{"formula": "Al8PAs5Sb2", "sg": "Pm", "case": "neutral As-on-Al antisite (site 2 of 8), 48-atom cell, from the pure elements", "xc": "HSE06", "remark": "doubtful: it includes the strain energy of another functional's geometry", "formation enthalpy [eV]": 2.68}
{"formula": "Al3Ga5As8", "sg": "#115", "case": "Si_As defect (next to 1 Al and 3 Ga), substitution level 1/32", "xc": "HSE06", "calculated gap between the highest occupied and lowest unoccupied levels [eV]": 0.000}
{"formula": "MgSrGe3", "sg": "#63", "case": "(001) facet, slab thickness = 8.1 Å", "xc": "r²SCAN", "calculated E_gap [eV]": 0.00}
{"formula": "Ni2TiHfSi2", "sg": "#160", "case": "(11-20) facet, slab thickness = 7.9 Å", "xc": "LDA", "electron affinity (EA) [eV]": 4.21}
{"formula": "Mo3Nb2Ta", "sg": "#65", "case": "(010) facet, slab thickness = 4.6 Å", "xc": "PBEsol", "surface energy γ [J/m2]": 2.78}
{"formula": "Al3In5N8", "sg": "#6", "case": "neutral V_In defect (site 2 of 4), 32-atom supercell", "xc": "MVS", "net spin magnetisation per cell [μB]": 3, "maximum local spin moment [μB]": 0.559}
{"formula": "Pd5Te", "sg": "#12", "case": "(010) facet, slab thickness = 7.9 Å", "xc": "HSEsol", "calculated E_gap [eV]": 0.00, "expt.": "bulk Pd5Te (phase not stated): band gap = 0 eV (a metal, no gap)"}
{"formula": "Sn3TiS2Se6", "sg": "#8", "case": "2D sheet, thickness of 2 layers", "xc": "LDA", "N(E) within ~0.2 eV of EF [states/eV per atom]": 0.143}
{"formula": "Cr3C2 (trichromium dicarbide)", "sg": "#63", "xc": "BEEF-vdW", "N(E) within ~0.4 eV of EF [states/eV per atom]": 0.798}
{"formula": "chalcopyrite cadmium germanium diarsenide", "case": "Cu_Ge defect, substitution level 1/8", "xc": "r2SCAN+D3(BJ)", "energy of substitution [eV]": 1.65}
{"formula": "HfZr6In", "sg": "P4/mmm", "case": "neutral In vacancy, 32-atom cell, from the pure elements", "xc": "r2SCAN+SOC", "remark": "doubtful: it includes the strain energy of another functional's geometry", "formation enthalpy [eV]": 3.71}
{"formula": "Cs5CuSb2", "sg": "R-3m", "case": "(11-20) surface, 12.7 Å film", "xc": "HSE06", "surface energy γ [J/m2]": 0.20}
{"formula": "ZrLaN2", "sg": "#166", "xc": "TASK", "N(E) within ~0.4 eV of EF [states/eV per atom]": 0.255}
{"formula": "Sc4CSeS", "sg": "#74", "xc": "MACE-MPA-0 (machine-learned potential)", "atomic volume [Å³/atom]": 19.8}
{"formula": "CuPt3", "sg": "#166", "case": "(11-20) facet, slab thickness = 6.8 Å", "xc": "r²SCAN", "E_vac − EF [eV]": 4.78}
{"formula": "Sc3Hf2N4", "sg": "C2/m", "xc": "HISS", "N(E) within ~0.2 eV of EF [states/eV per atom]": 0.233}
{"formula": "RhFe4Nb", "sg": "#216", "case": "Mn_Nb defect, substitution level 1/4", "xc": "r²SCAN", "remark": "doubtful", "energy of substitution [eV]": 0.69}
{"formula": "scandium orthoaluminate perovskite", "case": "H_O defect (site 1 of 2), substitution level 1/24", "xc": "DD-RSH-CAM", "calculated width of the largest electronic gap close to EF [eV]": 5.763, "calculated gap between the highest occupied and lowest unoccupied levels [eV]": 2.336, "net spin magnetisation per cell [μB]": 1, "maximum local spin moment [μB]": 0.527}
{"formula": "HgCdOSe", "sg": "#29", "case": "(100) facet, slab thickness = 16.7 Å", "xc": "r2SCAN+rVV10", "ionisation energy [eV]": 5.57}
{"formula": "AlW2", "case": "(11-20) thin film, thickness ≈ 13 Å, indexed as {110} in the underlying cubic cell, Pt substituted for the outermost Al", "xc": "LDA", "E_vac − EF [eV]": 5.28}
{"formula": "Mg2Zn3S5", "sg": "C2", "xc": "r2SCANh", "atomic volume [Å³/atom]": 20.8}
{"formula": "CsCl-type AlPd", "case": "Mg_Pd defect, substitution level 1/16", "xc": "PET-MAD-S 1.6 (machine-learned potential)", "energy of substitution [eV]": 1.89}
{"formula": "In4Te2SeS", "sg": "R3m", "xc": "PBEsol+D3(BJ)", "calculated gap between the highest occupied and lowest unoccupied levels [eV]": 0.167}
{"formula": "Rh3BSn", "sg": "#140", "case": "(100) facet, slab thickness = 11.4 Å", "xc": "r²SCAN", "E_vac − EF [eV]": 4.31}